DFT results

r2SCAN+rVV10 predicts that SnCdCu2Te2S2 in C2 has a bulk modulus B_0 of 62 GPa.
r2SCAN+rVV10 predicts that Zn2NiSr3 in Pnma has a bulk modulus B_0 of 28 GPa.
r2SCAN+rVV10 gives ordered CdTe0.25S0.75 in P-43m a bulk modulus B_0 of 57 GPa.
r2SCAN gives ordered ZnTe0.25S0.75 in P-43m a bulk modulus B_0 of 69 GPa.
r2SCAN predicts that Ir2Y5Te2 in Cmce has a bulk modulus B_0 of 71 GPa.
r2SCAN+rVV10 predicts that ReTaSi in Pnma has a bulk modulus B_0 of 257 GPa.
r2SCAN gives RhNiGe in Pnma a bulk modulus B_0 of 214 GPa.
r2SCAN predicts that ScThGe4 in Amm2 has a bulk modulus B_0 of 90 GPa.